Computed values

Calculations on ErH2(BH4) (Pban) with r²SCAN+rVV10 yield an atomic volume of 8.4 Å3/atom. With r²SCAN+rVV10, we obtain for Cr3BS6 (R-3) a formation enthalpy of -0.89 eV/atom. Calculations on Mn2Ti5N8 (I4/mmm) with r2SCAN meta-GGA yield a density of 5.21 g/cm^3, an energy relative to competing phases of 55 meV atom⁻¹, a cohesive energy of the solid of 5.97 eV/atom and a Fermi-level density of states of 0.24 per eV per atom. Calculations on SrHf2CoP4 (C2/m) with r2SCAN meta-GGA yield a formation enthalpy of -1.09 eV/atom. Calculations on CsSbTe2 (R-3m) with G0W0 with spin-orbit coupling yield a computed bandgap of 1.12 eV. Calculations on Fe4GeSi (P3m1) with r2SCAN meta-GGA yield a density of 7.63 g/cm^3, an energy relative to competing phases of 100 meV atom⁻¹, a cohesive energy of the solid of 4.60 eV/atom and a Fermi-level density of states of 0.56 per eV per atom. Calculations on MoMn (Pm-3m) with r2SCAN meta-GGA yield a density of 8.82 g/cm^3, an energy relative to competing phases of 226 meV atom⁻¹, a cohesive energy of the solid of 4.20 eV/atom and a Fermi-level density of states of 1.09 per eV per atom. With r²SCAN+U, we obtain for FeF3 (Pnma) a computed bandgap of 3.84 eV. Calculations on Co9Ge4B2 (I-42m) with r2SCAN meta-GGA yield an atomic volume of 10.7 Å3/atom. Calculations on Ga2GeO5 (P2/m) with PET-MAD, harmonic, on a structure that the potential relaxed and DFT didn't yield a lowest Γ-point optical phonon frequency from a machine-learned potential (negative if imaginary) of 75 cm^-1, an ω_max(Γ) (MLIP, no LO-TO splitting) of 822 cm^-1, a lowest phonon frequency at cell-doubling wavevectors from a machine-learning potential (negative if imaginary) of 44 cm^-1, a largest imaginary phonon frequency from a machine-learning potential (given as negative, 0 if none) of 0 cm^-1, a phonon ω_max (MLIP) of 838 cm^-1 and a MLIP-predicted mean phonon wavenumber of 409 cm^-1. With r2SCAN meta-GGA, we obtain for TiV3C4 (R-3m) a formation enthalpy of -0.65 eV/atom. Calculations on Zn3TeSe2O4 (P21) with r²SCAN+rVV10 yield a density of 5.33 g/cm^3, an energy relative to competing phases of 72 meV atom⁻¹ and a cohesive energy of the solid of 3.55 eV/atom.